DFT results

r2SCAN+rVV10 with HSE06 band edges run on Fm-3m Al(110) on C2/c VS4(010) (remark: this method failed a lab check: a barrier's change between two metals on one substrate) finished: barrier height ΦBn = 0.998 eV, barrier height ΦBp = 0.561 eV
r2SCAN+rVV10 with HSE06 band edges run on tetragonal zinc fluoride (110) contacted by rhombohedral nickel(II) sulfide (022̄1) (remark: this method failed a lab check: a barrier's change between two metals on one substrate) finished: barrier height ΦBn = 1.50 eV, barrier height ΦBp = 4.65 eV